Computed values

When orthorhombic OSc2Zr (Cmmm) is calculated with r2SCAN+rVV10, the magnetic moment is 0.00 μB/atom. We ran r2SCAN on orthorhombic Ce2Cu5Ni5 (Pmmm) (remark: the magnetic order is undecided) and found that its magnetic moment is 0.06 μB/atom. When hexagonal ErInPt (P-62m) is calculated with r2SCAN (remark: 4f moments left out), the magnetic moment is 0.00 μB/atom. When tetragonal Bi15FeO64V16 (I-4m2) is calculated with r2SCAN (remark: the magnetic order is undecided), the magnetic moment is 0.05 μB/atom. We ran r2SCAN0 on triclinic F48Ga7PdRh8 (P-1) (remark: the magnetic order is undecided) and found that its magnetic moment is 0.02 μB/atom. When hexagonal RbTe5Ti3 (P6/mmm) is calculated with r2SCAN+rVV10, the magnetic moment is 0.00 μB/atom. When cubic AlCr4Te8 (F-43m) is calculated with r2SCAN, the magnetic moment is 0.87 μB/atom. We ran HSE06 on PbIn2O5 (Pnma) and found that its magnetic moment is 0.00 μB/atom.